{"compound": "amorphous InGaZnO4", "system": "Zn atom (neighbours O at 1.97, 1.99 and 2.00 Å; H at 1.63 Å; nearest metal Zn at 2.71 Å; 1.63 Å from the defect) at an O vacancy holding two H (charge +1; as two H on metals; the missing O was bonded to 1 Ga and 3 Zn; nearest metals Zn at 1.8 Å, Zn at 1.9 Å, Zn at 2.6 Å, Ga at 3.1 Å and In at 3.4 Å)", "method": "DFT-r2SCAN", "remark": "a learned potential made the glass; the structure isn't a minimum in HSE06; this form is never the stable one in HSE06", "net s spin on the atom (in its PAW sphere) [electrons]": 0.008, "net p spin on the atom (in its PAW sphere) [electrons]": 0.013, "net d spin on the atom (in its PAW sphere) [electrons]": 0.005}